Simulation summary

Ti2HfCN2 (P3m1) (biaxial ε∥ = +1%, (0001) plane) was studied in GGA-PBE, where its DOS within ~0.2 eV of EF equals 0.372 states/eV per atom, its strain-induced change in total energy equals 3.204 meV/atom and its direction-averaged in-plane stress σip (positive for tension) equals 5.084 GPa.

Within DFT-LDA, Pt4Ge3Si3 (P-6m2) is found to have a DOS within ~0.2 eV of EF of 0.359 states/eV per atom.

PtNi3Ge4 (Pm) (biaxial ε∥ = +2.25%, (100) plane) was studied in GGA-PBEsol, where its DOS within ~0.2 eV of EF equals 0.376 states/eV per atom and its direction-averaged in-plane stress σip (positive for tension) equals 3.805 GPa.

Within rSCAN, GdPt4In (F-43m) (+1.5% biaxial strain in the (001) plane) is found to have a DOS within ~0.2 eV of EF of 0.516 states/eV per atom, a spin polarization near EF of 6.12 % and a largest single-site spin moment (m_max) of 6.786 Bohr magnetons.

Within PBE+D3(BJ), CoSnH3 (Cmcm) is found to have a DOS within ~0.2 eV of EF of 0.394 states/eV per atom.

Within GGA-PBE, ScSbGe2Te2 (P4mm) is found to have a DOS within ~0.2 eV of EF of 0.478 states/eV per atom.

Within PBE+D3(BJ), TlBiSSe (P4/mmm) (remark: doubtful) is found to have a DOS within ~0.2 eV of EF of 0.411 states/eV per atom and a ⟨vF⟩ of 4.265 10⁵ m/s.

Within DFT-LDA, a 2D form of Sn2Se3Te (lattice fixed to that of Pt2Se3Te) is found to have a DOS within ~0.2 eV of EF of 0.241 states/eV per atom.

Hf2Mo2CN (Cmmm) was studied in rSCAN, where its DOS within ~0.2 eV of EF equals 0.568 states/eV per atom.

Within GGA-PBEsol, YHfC4 (Pmmm) (biaxial ε∥ = +1%, (001) plane) is found to have a DOS within ~0.2 eV of EF of 0.207 states/eV per atom, a strain-induced change in total energy of 3.814 meV/atom and a direction-averaged in-plane stress σip (positive for tension) of 6.085 GPa.

Within r2SCAN meta-GGA, Nb3MoN4 (P-6m2) is found to have a DOS within ~0.2 eV of EF of 0.256 states/eV per atom.

TaSSe (R3m) was studied in rVV10, where its DOS within ~0.2 eV of EF equals 0.816 states/eV per atom and its ⟨vF⟩ equals 2.531 10⁵ m/s.

Within DFT-LDA, Pt2Sn (P63/mmc) (at 10 gigapascals) is found to have a DOS within ~0.2 eV of EF of 0.410 states/eV per atom.

Within GGA-PBE, Li2NbOsN6 (R-3) (lattice fixed to that of Li2NbOsO6) is found to have a DOS within ~0.2 eV of EF of 0.849 states/eV per atom.

DyFePt4 (P-6m2) was studied in GGA-PBE, where its DOS within ~0.2 eV of EF equals 3.168 states/eV per atom, its spin polarization near EF equals -76.88 % and its largest single-site spin moment (m_max) equals 4.664 Bohr magnetons.

orthorhombic osmium diboride (at 12 gigapascals) was studied in GGA-PBEsol, where its DOS within ~0.2 eV of EF equals 0.201 states/eV per atom.